Within MACE-MPA-0 (machine-learned potential), the barium sodium copper oxide BaNaCuO2 (C2/c) is found to have a heat of formation of -1.63 eV atom⁻¹.
Within DFT (r2SCAN), the (100) surface plane of scandium tantalate (Cmmm) (6.7 Å film) is found to have a valence band maximum below the vacuum level of 7.27 eV.
Experimentally, ZnS (phase not stated) has an electron affinity of 3.82 eV (300 K). Within PW91+U, the (11-20) surface plane of wurtzite zinc sulfide (3.8 Å film) is found to have an EA of 3.27 eV.
the niobium titanium oxide NbTiO4 (Cmmm) was studied in revPBE, where its theoretical bandgap equals 0.00 eV.
A Zn-on-In substitution in indium aluminum oxide InAlO3 (R3c) (1 in 8) was studied in SevenNet-0 (machine-learned potential), where its substitution energy equals 1.22 eV.
Within DFT-PBE, the (110) surface plane of ordered Ba0.5Sr0.5Si2 (C2221) (6.7 Å film) is found to have a specific surface energy of 0.80 J/m².
A Nb-on-Ti substitution in TiTaRu2 intermetallic (P4/mmm) (1 in 8) was studied in DFT-PBEsol, where its substitution energy equals 1.34 eV.
A neutral missing Si atom (site 1 of 4) in ordered Sn0.5Ge0.5Si2N4 (Pm) (28-atom cell) was studied in PBE+D3(BJ), where its net magnetic moment of the simulation cell (spin only) equals 4 Bohr magnetons and its largest atomic spin magnetic moment equals 0.854 Bohr magnetons.
A neutral H interstitial in ordered Ge0.75Si0.25 (P-6m2) (32-atom cell, Si-rich) was studied in DFT (LDA) (remark: doubtful: it includes the strain energy of another functional's geometry), where its formation enthalpy equals 1.15 eV.
Within LAK, the (11-20) surface of CaMgTe2 (P3m1) (11.8 Å film) is found to have a valence band maximum below the vacuum level of 5.52 eV.
Within rev-vdW-DF2, ordered HfS0.5Se0.5Te (P3m1) is found to have a lattice parameter a of 3.794 Å and a unit-cell edge length c of 12.83 Å.
Al2CS (R3m) was studied in DFT-PBEsol, where its theoretical bandgap equals 0.76 eV.
The (101) surface plane of ZnIn2 intermetallic (I4/mcm) (8.4 Å film) was studied in DFT-PBEsol, where its work function equals 4.05 eV.
Within DFT (r2SCAN), TiRuIrAl intermetallic (P4mm) is found to have a theoretical E_gap (HOMO-LUMO) of 0.000 eV.
The (10-10) surface plane of calcium mercury antimonide CaHgSb (P-62m) (6.9 Å film) was studied in PBE+D3 (remark: doubtful: it includes the strain energy of another functional's geometry), where its specific surface energy equals 0.54 J/m².
AlBN2 (Pmc21) was studied in DFT-PBE (remark: doubtful: it includes the strain energy of another functional's geometry), where its heat of formation equals -1.05 eV atom⁻¹.
In experiments on bulk ThB6 (CaB6 type, Pm-3m), the band gap is 0 eV (a metal, no gap). Within DFT-PBEsol, the (311) surface plane of thorium hexaboride (Pm-3m) (3.7 Å film) is found to have a theoretical bandgap of 0.00 eV.
Within optB88-vdW, the (001) surface plane of MoGeSi (Cmcm) (4.6 Å film) is found to have a work function of 4.37 eV.
The (11-20) surface plane of ordered Cd0.5Zn0.5Se0.5Te0.5 (R3m) (6.4 Å film) was studied in DFT (r2SCAN), where its specific surface energy equals 0.36 J/m².
The (001) surface of GeSb (Fm-3m) (14.3 Å film) was studied in DFT-PBEsol, where its work function equals 4.33 eV.
In experiments on ZrO2 (phase not stated), the electron affinity is 2.4 eV. Within DFT-PBEsol, the (110) surface plane of anatase-type zirconia (5.7 Å film) is found to have an EA of 2.77 eV.
Within DFT-PBE, the (010) surface plane of FeB-type NiY (4.1 Å film) (remark: doubtful: it includes the strain energy of another functional's geometry) is found to have a specific surface energy of 1.21 J/m².
A sheet of antimony selenide was studied in DFT-PBE, where its theoretical bandgap equals 0.94 eV.
The (100) surface of Cu2NiSn (Pmn21) (6.4 Å film) was studied in DFT-PBEsol, where its work function equals 4.71 eV.
Au substituting for Cu in theta-Al2Cu (I4/mcm) (1 in 8) was studied in DFT-PBE, where its DOS within ~0.4 eV of EF equals 0.341 states/eV per atom.
The (110) surface plane of zirconium tin sulfide ZrSnS4 (Imma) (7.6 Å film) was studied in DFT (r2SCAN) (remark: doubtful: it includes the strain energy of another functional's geometry), where its specific surface energy equals 0.43 J/m².
A sheet of ordered SnS1.5Se0.5 (Cm) (2 layers) was studied in PBE+D3(BJ), where its theoretical bandgap equals 0.99 eV.
Within mBJ, a N-on-O substitution (6-fold site) in strontium zirconium tin oxide Sr2ZrSnO6 (I4/m) (8.33% N) is found to have a net magnetic moment of the simulation cell (spin only) of 1 Bohr magnetons and a largest atomic spin magnetic moment of 0.692 Bohr magnetons.
the niobium boride Nb3B2 (P4/mbm) was studied in PET-OMAD-S (machine-learned potential), where its volume equals 12.4 A^3/atom.
the magnesium cadmium lead oxide MgCd2Pb3O6 (Imm2) was studied in DFT-PBE, where its electron effective mass m* equals 0.32 m_e.
The (111) surface plane of La2MnGa6 intermetallic (Fm-3m) (5.1 Å film) was studied in DFT (LDA), where its work function equals 3.62 eV.
The (001) surface plane of sanmartinite (zinc tungstate) (7.4 Å film) was studied in DFT-PBEsol, where its theoretical bandgap equals 2.04 eV.